Computed values

r²SCAN on HSE06 geometries predicts that a complex of a F interstitial defect and S incorporated on the O sublattice in baddeleyite-type hafnium dioxide (charge 0, spin 1/2, on the O site with 3 Hf at a mean 2.08 Å, about C1 symmetry, nucleus: Hf with 7 O at 2.04 to 2.24 Å, 4.08 Å from the atom with the most spin) (remark: this charge is never the stable one; the isotropic part lacks core polarization) has a ¹⁷⁷Hf isotropic hyperfine parameter a<sub>iso</sub> of 12.1 MHz and a ¹⁷⁷Hf anisotropic hyperfine parameter b (A∥ = a + 2b) of 2.08 MHz.